Calculated properties

InGaBSb3 [Cm]
functional: PET-MAD-S 1.6 (machine-learned potential)
arithmetic mean of the Voigt and Reuss shear moduli: 34.39 GPa
E_Hill: 86.00 GPa
Poisson's ratio from the Hill-averaged bulk and shear moduli: 0.250
Vickers hardness (empirical model): 5.193 GPa
polycrystalline P-wave velocity: 4.195 km/s
transverse sound velocity v_t of the polycrystalline aggregate: 2.421 km/s